formula & space group & case & functional & remark & result \\
\hline
CsNa$_{2}$BN$_{2}$ & I4/mmm & - & PBEsol+D3(BJ) & - & volume 16 Å³ per atom \\
Hg6S2Te3Se & P1 & - & PET-MAD-S 1.6 (machine-learned potential) & - & bulk modulus 44 GPa \\
Ga2PAs & P3m1 & - & r²SCAN & - & lattice constant a 3.916 Å; lattice constant c 6.462 Å; density 4.748 g/cm³; mean distance to the nearest neighbour 2.387 Å; shortest distance from P to its first shell of neighbours 2.370 Å; longest distance from P to its first shell of neighbours 2.387 Å \\
BaSrCa$_{3}$Te$_{5}$ & Cm & - & r²SCAN & - & volume 36 Å³ per atom \\
Ti$_{4}$HfC$_{4}$ & I4/m & - & PET-OMat-S (machine-learned potential) & - & lowest optical phonon at the zone centre (negative if imaginary) 148.7 cm⁻¹ \\
Sr2MnO2Cl2 & I4/mmm & +1.6% uniaxial strain along [001], other dimensions held & PBEsol+SOC & - & magnetic moment 0.7 μB per atom \\
ScIr$_{3}$ & Pm$\bar{3}$m & same cell size and shape as TiIr$_{3}$ & LDA & without LO-TO splitting & highest zone-center phonon 297 cm⁻¹ \\
Sc$_{2}$TiSe$_{4}$ & Cmmm & - & PBEsol+SOC & - & magnetic moment 0.1 μB per atom \\
MgAg2GeSe4 & I-42m & - & HSE & - & calculated band gap 1.2 eV \\
CaRuGa2 & P4/mmm & - & HSE12+SOC & - & density of states within about 0.2 eV of the Fermi level 0.260 states/eV per atom; mean Fermi velocity 7.214 10⁵ m/s \\
Nb5Ru & Cmmm & - & r²SCAN & without LO-TO splitting & highest zone-center phonon 252 cm⁻¹ \\
Be$_{2}$SeTe & I$\bar{4}$2d & - & PBE0 & - & calculated band gap 3.6 eV \\